the aqueous equilibrium [Ru(C2H4NO2)(H2O)4]⁺ ⇌ [Ru(C2H4NO2)(OH)(H2O)3] + H⁺, ligand, in any protonation state: glycinate / r²SCAN-D4/SMD//B3LYP-D4 with no outer waters and a literature proton hydration energy (remark: the same calculation in ωB97M-V/SMD missed its lab check; the method's mean absolute error on like measurements is 4.0 log units) / −log₁₀ Ka (T = 25 °C): 11.1
the aqueous equilibrium [Hf(HPO4)(H2PO4)(OH)(H2O)3] ⇌ [Hf(HPO4)2(OH)(H2O)2]⁻ + H2O + H⁺, ligand, in any protonation state: phosphate / ωB97M-V/SMD//B3LYP-D4 with 12 explicit outer waters (remark: this method missed its lab check; the method's mean absolute error on like measurements is 1.6 log units) / −log₁₀ Ka (T = 25 °C): 2.0 / standard molar Gibbs energy of reaction at 25 °C: 11.5 kJ/mol
the aqueous equilibrium [Cd(C2H6O7P2)(H2O)4] ⇌ [Cd(C2H5O7P2)(H2O)4]⁻ + H⁺, ligand, in any protonation state: 1-hydroxyethane-1,1-diphosphonate / r²SCAN-D4/SMD//B3LYP-D4 with 12 explicit outer waters (remark: the same calculation in ωB97M-V/SMD missed its lab check; the method's mean absolute error on like measurements is 2.6 log units) / −log₁₀ Ka (T = 25 °C): 4.7
[Y(C5H7O2)(H2O)6]²⁺(aq) ⇌ [Y(C5H7O2)(OH)(H2O)5]⁺(aq) + H⁺(aq), ligand, in any protonation state: acetylacetonate / r²SCAN-D4/SMD//B3LYP-D4 with no outer waters and a literature proton hydration energy (remark: the same calculation in ωB97M-V/SMD missed its lab check; the method's mean absolute error on like measurements is 4.0 log units) / −log₁₀ Ka (T = 25 °C): 9.8